1. lanthanum lutetium zirconium sulfide La2LuZr4S10 (Cm, No. 8): r2SCAN magnetic moment 0.0 μB/atom
2. nickel zinc gallium germanide Ni2ZnGaGe2 (R3m, No. 160): PBEsol magnetic moment 0.0 μB/atom
3. VSb2I2 (R-3m): r2SCAN+rVV10 volume 33 Å³/atom
4. manganese chromium titanium oxide MnCrTiO7 (P-3, No. 147): r2SCAN+U+rVV10 density ρ 3.87 g cm⁻³
5. PbSn2O6 (P42/mnm): G0W0 with the Wannier-Mott model (from r2SCAN) (remark: with the binding by the Wannier-Mott model) computed optical gap E_opt from G_0W_0 plus the Bethe-Salpeter equation 1.74 eV, G0W0-BSE energy of the first direct exciton 1.74 eV
6. MgNiScTaO6 (R3, No. 146), (10-10) slab, against: GaAs: band alignment (HSE06, as a correction to r2SCAN+U) (remark: a learned potential puts a cut that couldn't be used 0.26 J/m² lower) HSE06 conduction band offset relative to GaAs 1.73 eV, hole barrier height Φ_h from GaAs (HSE06) 2.15 eV, lower of the electron and hole barriers from GaAs (HSE06, most stable facet) 1.73 eV
7. yttrium hafnium nitride Y3Hf2N5 (C2/m, No. 12): r2SCAN G-modulus 156 GPa, E-modulus 375 GPa
8. niobium oxide Nb4O5 (I4/m, No. 87): r2SCAN0 density ρ 7.74 g cm⁻³, energy above the convex hull of competing phases 383 meV per atom
9. Nb-Pd-Pt-Au compound Nb3Pd2Pt6Au (C2/m, No. 12): r2SCAN magnetic moment 0.0 μB/atom
10. lithium rhodium hydride Li4RhH5 (I4/m, No. 87): r2SCAN density ρ 2.84 g cm⁻³, energy above the convex hull of competing phases 23 meV per atom, atomisation energy per atom 2.80 eV per atom, DOS at E_F 0.14 per eV per atom [expt.: Li4RhH5 (orthorhombic, Cmcm): density = 2.895 g/cm³ (single crystal, X-ray density from unit cell, single-crystal X-ray diffraction)]
11. Sr6CaAl4O12Te (P4/mmm), interstitial H: a hydrogen-like model (on r2SCAN's band mass) (remark: a hydrogen-like estimate) acceptor ionization energy 0.04 eV, deepest defect transition level, from the nearer of the VBM and CBM 0.04 eV
12. Li2MgGeSe4 (Pmn2_1, No. 31), (110) slab: r2SCAN+rVV10 E_surf 0.4 J m⁻²